formula; symmetry; method; calculated band gap [eV]
CuSb(PO4)2; C2/m; DFT-HSE06; 2.1
AcVO4; I41/amd; DFT-r2SCAN; 3.5
Zr₂₄GeO₄₇; P1, No. 1; DFT-r2SCAN; 1.4
CdGeO₃ ilmenite; R3̄, No. 148; G0W0 with spin-orbit coupling; 3.7
Be₅Na₂O₆; P4̄m2, No. 115; DD-RSH-CAM; 7.9
LiMnScWO6; R3; DFT-HSE06; 3.5
B₆O₃N₄; P31m, No. 157; DD-RSH-CAM; 7.3
TaLu₃O₇; P2₁/c, No. 14; DFT-HSE06; 5.3